Within r2SCAN and r2SCAN+rVV10, BaAg2SiSe2S2 (space group C2) is found to have a refractive index for light polarized along the b axis of 2.383, a refractive index for light polarized at θ = 53° from z and φ = 0° from x of 2.495 and a refractive index for light polarized at θ = 37° from z and φ = 180° from x of 2.568.
beta-Mn3Al9Si (at 300 K) was studied in DFT-r2SCAN (remark: metallic, and in good metals electrons carry most of the heat; the lattice part leaves out scattering by electrons, so may be too high), where its κ_lat (a axis) equals 6.8 W/m·K, its LTC along the b-axis equals 6.8 W/m·K and its lattice thermal conductivity along the c axis equals 8.2 W/m·K.